Computed values

We ran r²SCAN on TiTaCu3As4 (space group P-43m) and found that its net spin moment is 0.0 Bohr magnetons per atom.
We ran GGA-PBEsol on SrGaGe (space group P3m1) and found that its net spin moment is 0.0 Bohr magnetons per atom.
When LiGa₂SbO₆ (space group R3) is calculated with r²SCAN, the net spin moment is 0.0 Bohr magnetons per atom.
When zinc dichloride (ZnCl₂) (space group I-42d) is calculated with r2SCAN+rVV10, the net spin moment is 0.0 Bohr magnetons per atom.
When Sc₂TcAl (space group P4/mmm) is calculated with GGA-PBEsol, the net spin moment is 0.0 Bohr magnetons per atom.
When sodium potassium niobate (KNaNb₂O₆) (space group R3) is calculated with r²SCAN, the net spin moment is 0.0 Bohr magnetons per atom.
When D023 MgAg₃ is calculated with r²SCAN, the net spin moment is 0.0 Bohr magnetons per atom.
We ran r²SCAN on HfCoGe (space group Pnma) and found that its net spin moment is 0.3 Bohr magnetons per atom.